First-principles data

- bare W(110) vs. amorphous Si₃N₄, NH₂ and NH densities 4.3 and 4.3 nm⁻², initial uptake of HfCl4 after the inhibitor 1,2,4-triazole (100 Pa; a layer with a one-molecule gap in each cell wherever it stays), at 10 Pa precursor: transition-state theory on optB88-vdW//r2SCAN+rVV10 (no better than guessing on published processes) (remark: r2SCAN+rVV10 missed its lab check on sticking probabilities; first steps on ideal surfaces, not a film's selectivity; one patch of a glass that a learned potential made; the slab has a lower form; this approach missed its lab check on selectivity; uptake on Si3N4 may be too high; uptake on W(110) may be too high) log10(R_W(110)/R_Si₃N₄) for uptake at 150 °C 0.0, log10(R_W(110)/R_Si₃N₄) for uptake at 250 °C 0.0
- dissociation H₃NSO₃ ⇌ H₂NSO₃⁻ + H⁺ in water, ligand, in any protonation state: sulfamate: PBE0-D3(BJ)/SMD//B3LYP-D4 with 12 explicit outer waters (remark: the method's mean absolute error on like measurements is 1.6 log units) acid dissociation exponent at 25 °C 1.1
- zinc telluride, point defect Sn_Te: r2SCAN+rVV10 with HSE06 band edges most positive thermodynamically stable charge state 1 e, lowest thermodynamically stable charge state -2 e
- amorphous mixed oxide of indium, gallium and zinc in the atomic proportions 2:1:1, H atom (of a hydroxyl; nearest O at 0.973 and 2.26 Å; its O has Ga at 1.95 Å (which has 5 O), Ga at 1.99 Å (6 O), Zn at 2.38 Å (5 O)) at an O vacancy holding two H (charge +2; as one H on metal and a hydroxyl; the missing O was bonded to 4 In; nearest metals In at 2.0 Å, In at 2.3 Å, In at 2.4 Å, In at 2.7 Å and In at 3.6 Å): LAK on r2SCAN geometries (remark: such values missed their lab check, which had only other elements; a learned potential made the glass) quadrupolar coupling C_Q(²H) 0.271 MHz, asymmetry ηQ of the quadrupole coupling tensor 0.05
- Zr at the Σ5 (310)[001] symmetric tilt grain boundary in bcc Mo, one solute atom per 0.78 nm²: r2SCAN (remark: only its sign was checked against measurements) Rice-Wang change in work of separation per solute atom, solute at its most stable site on either fracture surface (negative if embrittling) -0.85 eV, solute-induced change in work of separation, with the solute at its most stable site on either fracture surface -0.17 J/m^2
- NH₂⁺ + Ge(NH₂)₂ + 2e⁻ fragmentation channel of gas-phase Ge(NH₂)₃ under electron impact: B2GP-PLYP-D3(BJ)//ωB97X-D3(BJ) (remark: not checked against measurements) thermochemical threshold Eth(0 K) 12.52 eV
- a-Si₃N₄ with 4.3 NH₂/nm² and 4.3 NH/nm², reaction [CHO2]* + Ru(EtCp)2 → EtCp* + [CHO2]Ru(EtCp) (Ru(EtCp)2 = bis(ethylcyclopentadienyl)ruthenium) at a full inhibitor layer of HCOOH (bound by HCOOH + NH2* → CHO2* + NH3; 4.3 per nm²), surface cell area 1.16 nm²: r2SCAN+rVV10 (remark: not checked against measurements; a higher saddle may lie on the way; from a constrained structure, not a true saddle; its edge-sharing tetrahedra may be unusually reactive; one patch of a glass that a learned potential made; the slab has a lower form) saddle-point energy relative to the isolated reactants 3.19 eV, Ea from the adsorbed state 4.29 eV
- C (Fd-3m), in tension along [111], other stresses relaxed: r2SCAN strain energy at 13.8% tensile strain 277.6 meV atom⁻¹, strain energy at 15% tensile strain 312.7 meV atom⁻¹
- isolated Cl⁰–Mn⁰ atom pair, lowest potential curve found, separated-atom asymptote set to zero: scalar-relativistic ωB97M-V (remark: not checked against measurements) V(r = 1.1 Å) 42.86 eV, V(r = 1.2 Å) 27.23 eV, V(r = 1.3 Å) 16.84 eV, V(r = 1.4 Å) 9.791 eV, V(r = 1.5 Å) 5.007 eV, V(r = 1.6 Å) 1.803 eV
- the gas-phase dissociative electron attachment e⁻ + InMe2(OH) → InMe2⁻ + OH: PBE0-D3(BJ)//ωB97X-D3(BJ) (remark: not checked against measurements) thermochemical threshold Eth(0 K) 2.68 eV
- indium gallium zinc oxide (R3m), vanadium on the Ga site: HSE06 (remark: this method missed its lab check) most positive thermodynamically stable charge state 2 e, lowest thermodynamically stable charge state 0.00 e
- amorphous SiOₓ with x = 1.75 (modelled as Si40O70), one H2 molecule, at one cell's lowest site, centred 3.14 Å from the nearest atom of the undisturbed glass, closest contact H to O 2.94 Å, at rest: r2SCAN+rVV10 (remark: the glass is a bond-switching model) net molecular charge (Bader) 0.01 e, length of the intramolecular bond (r_intra) 0.747 Å, maximum atomic displacement of the glass 0.02 Å, glass-network distortion energy ΔE_dist 0.00 eV